Computed values

compound & system & theory & remark & O-Al bond length (min) [Å] & largest bonded O–Al distance [Å] & d(H···A) of the H-bond accepted from O [Å] \\
\hline
amorphous Al2O3 with 7.2 OH per nm² & surface O atom (bonded to 3 Al; accepting an H bond from O; 2.9 Å below the adsorbate-free surface's top heavy atom) beside intact adsorbed pyrrole, coverage 0.90 per nm² & r²SCAN+rVV10 & one small patch, and a learned potential made the glass; the surface is metastable, as it has a lower form; a bond of the surface opens & 1.78 & 1.97 & 1.54 \\